DFT results

melt-quenched amorphous InGaZnO4 (quench rate 270 K/ps), O atom (bonded to 2 Ga and 1 Zn at 1.83 to 2.00 Å), quenched, defect-free, sample ID 1 by DFT (r2SCAN) (remark: such values missed their lab check; a learned potential made the glass; the sign means little, as η is near 1) → ¹⁷O quadrupolar coupling constant C_Q -5.63 MHz, η (EFG) 0.92
amorphous Ga-Zn oxide (Ga:Zn = 1:2), O atom (bonded to 1 Ga and 3 Zn; to 1 Ga and 2 Zn without the defect; 3.07 Å from the defect) at an O vacancy (charge +2; the missing O was bonded to 2 Ga and 2 Zn; nearest metals Ga at 2.1 Å, Zn at 2.4 Å, Zn at 2.8 Å, Ga at 3.0 Å and Zn at 3.4 Å) by LAK on r2SCAN geometries (remark: such values missed their lab check; a learned potential made the glass; includes a lasting rearrangement of the glass) → ¹⁷O quadrupolar coupling constant C_Q 1.55 MHz
amorphous multicomponent oxide with In, Ga and Zn cations in a mole ratio of 3:1:1, O atom (neighbours Ga at 1.83 Å (which has 4 O), Zn at 1.86 Å (4 O), In at 2.04 Å (5 O); 3.11 Å from the defect) at an O vacancy (charge 0; the missing O was bonded to 1 In and 3 Zn; nearest metals In at 1.2 Å, Zn at 2.0 Å, Zn at 2.4 Å, Zn at 2.8 Å and Zn at 3.3 Å) by LAK on r2SCAN geometries (remark: such values missed their lab check; a learned potential made the glass) → ¹⁷O quadrupolar coupling constant C_Q 4.69 MHz, η (EFG) 0.28
amorphous multicomponent oxide with In, Ga and Zn cations in a mole ratio of 2:1:1, O atom (bonded to 3 In; 2.52 Å from the defect) at interstitial H (charge -1; as H on metal; nearest metals In at 1.9 Å, In at 1.9 Å, In at 2.9 Å, Zn at 3.3 Å and Ga at 3.4 Å) by HSE06 on r2SCAN geometries (remark: such values missed their lab check; a learned potential made the glass; usually not the lowest form at this charge) → ¹⁷O quadrupolar coupling constant C_Q 5.99 MHz
amorphous multicomponent oxide with In, Ga and Zn cations in a mole ratio of 1:2:1, O atom (bonded to 1 Ga and 3 Zn at 1.90 to 2.10 Å), quenched, defect-free, sample ID 2 by r2SCAN with semicore states (remark: such values missed their lab check; a learned potential made the glass) → ¹⁷O quadrupolar coupling constant C_Q 2.27 MHz
amorphous multicomponent oxide with In, Ga and Zn cations in a mole ratio of 5:1:3, O atom (bonded to 1 In, 1 Ga and 2 Zn; to 1 Ga and 2 Zn without the defect; 2.50 Å from the defect) at interstitial H (charge -1; as H on metal; nearest metals Zn at 1.7 Å, Zn at 1.8 Å, Zn at 1.9 Å, In at 3.3 Å and In at 3.3 Å) by LAK on r2SCAN geometries (remark: such values missed their lab check; a learned potential made the glass; usually not the lowest form at this charge) → ¹⁷O quadrupolar coupling constant C_Q 2.89 MHz
amorphous Ga-Zn mixed oxide with a molar Ga-to-Zn ratio of 1:1, O atom (bonded to 1 Ga and 2 Zn; 2.77 Å from the defect) at an O vacancy (charge +2; the missing O was bonded to 2 Ga and 2 Zn; nearest metals Ga at 1.8 Å, Ga at 2.4 Å, Zn at 2.5 Å, Zn at 2.8 Å and Zn at 2.8 Å) by HSE06 on r2SCAN geometries (remark: such values missed their lab check; a learned potential made the glass; includes a lasting rearrangement of the glass) → ¹⁷O quadrupolar coupling constant C_Q 5.44 MHz
amorphous In-Ga mixed oxide with a molar In-to-Ga ratio of 1:1, O atom (bonded to 1 In and 3 Ga; 3.93 Å from the defect) at interstitial H (charge -1; as a hydroxyl; nearest metals Ga at 2.5 Å, In at 2.6 Å, Ga at 2.8 Å, In at 3.2 Å and In at 3.3 Å) by LAK on r2SCAN geometries (remark: such values missed their lab check; a learned potential made the glass; metals trap two of the electrons, and in HSE06 such forms are almost never as stable as charge +1) → ¹⁷O quadrupolar coupling constant C_Q -3.18 MHz
amorphous multicomponent oxide with In, Ga and Zn cations in a mole ratio of 1:1:4, O atom (bonded to 4 Zn; 3.24 Å from the defect) at an O vacancy (charge 0; the missing O was bonded to 1 Ga and 2 Zn; nearest metals Ga at 1.5 Å, Zn at 1.7 Å, Zn at 1.7 Å, Zn at 3.4 Å and Zn at 3.4 Å) by LAK on r2SCAN geometries (remark: such values missed their lab check; a learned potential made the glass) → ¹⁷O quadrupolar coupling constant C_Q 1.41 MHz
non-crystalline In2O3, O atom (neighbours In at 2.07 Å (which has 4 O), In at 2.11 Å (5 O), In at 2.17 Å (6 O); 2.59 Å from the defect) at an O vacancy holding one H (charge +1; as H on metal; the missing O was bonded to 3 In; nearest metals In at 1.9 Å, In at 2.3 Å, In at 2.4 Å, In at 3.4 Å and In at 4.0 Å) by HSE06 on r2SCAN geometries (remark: such values missed their lab check; a learned potential made the glass) → ¹⁷O quadrupolar coupling constant C_Q 6.27 MHz, η (EFG) 0.58
amorphous In-Zn mixed oxide with a molar In-to-Zn ratio of 1:3, O atom (neighbours Zn at 1.95 Å (which has 4 O), Zn at 1.98 Å (4 O), In at 2.19 Å (6 O), Zn at 2.30 Å (4 O); 2.65 Å from the defect) at interstitial H (charge -1; as H on metal; nearest metals Zn at 1.6 Å, Zn at 1.8 Å, Zn at 1.8 Å, Zn at 2.5 Å and Zn at 3.3 Å) by LAK on r2SCAN geometries (remark: such values missed their lab check; a learned potential made the glass; usually not the lowest form at this charge) → ¹⁷O quadrupolar coupling constant C_Q 3.92 MHz, η (EFG) 0.82
amorphous multicomponent oxide with In, Ga and Zn cations in a mole ratio of 2:2:1, O atom (bonded to 4 In at 2.11 to 2.28 Å), quenched, defect-free, sample ID 2 by DFT (r2SCAN) (remark: such values missed their lab check; a learned potential made the glass) → ¹⁷O quadrupolar coupling constant C_Q 1.84 MHz, η (EFG) 0.71
amorphous In-Zn mixed oxide with a molar In-to-Zn ratio of 2:1, O atom (bonded to 2 In and 2 Zn at 1.99 to 2.23 Å), quenched, defect-free, sample ID 2 by DFT (r2SCAN) (remark: such values missed their lab check; a learned potential made the glass) → ¹⁷O quadrupolar coupling constant C_Q 2.03 MHz, η (EFG) 0.41
amorphous Ga2O3, O atom (bonded to 3 Ga; 3.95 Å from the defect) (the higher in coupling of 2 such) at an O vacancy holding one H (charge +1; as H on metal; the missing O was bonded to 4 Ga; nearest metals Ga at 1.8 Å, Ga at 2.1 Å, Ga at 2.2 Å, Ga at 2.3 Å and Ga at 3.4 Å) by DFT (r2SCAN) (remark: such values missed their lab check; a learned potential made the glass) → ¹⁷O quadrupolar coupling constant C_Q 6.06 MHz, η (EFG) 0.21
amorphous multicomponent oxide with In, Ga and Zn cations in a mole ratio of 4:1:1, O atom (bonded to 3 In at 2.07 to 2.16 Å), quenched, defect-free, sample ID 1 by DFT (r2SCAN) (remark: such values missed their lab check; a learned potential made the glass) → ¹⁷O quadrupolar coupling constant C_Q 2.43 MHz, η (EFG) 0.59
amorphous In-Ga-Zn oxide (In:Ga:Zn = 1:1:2), O atom (bonded to 2 In and 2 Zn; 2.39 Å from the defect) at an O vacancy holding one H (charge -1; as H on metal; the missing O was bonded to 1 In and 2 Zn; nearest metals Zn at 1.6 Å, Zn at 1.9 Å, In at 2.0 Å, Zn at 3.0 Å and Zn at 3.1 Å) by DFT (r2SCAN) (remark: such values missed their lab check; a learned potential made the glass; it may ionize in a larger cell; metals trap two of the electrons, and in HSE06 such forms are almost never as stable as charge +1) → ¹⁷O quadrupolar coupling constant C_Q -2.23 MHz, η (EFG) 0.86